Computed values

## Nb7LaO19 [No. 150]
r2SCANh results
remark: without LO-TO splitting
maximum zone-center phonon frequency (no LO-TO splitting): 1000 cm-1

## Zr3YS6 [No. 12]
r2SCAN+rVV10 results
cell volume per atom: 21.8 Å^3/atom

## VTaTiO6 [No. 113]
r2SCAN results
ρ_calc: 6.41 g cm⁻³
decomposition energy ΔE_d (compound minus competing phases): 1 meV per atom
E_coh per atom: 6.87 eV/atom

## Cs2NaZrTeI5 [I4], start: r²SCAN
GW (G0W0 from r2SCAN) results
calculated energy band gap: 3.08 eV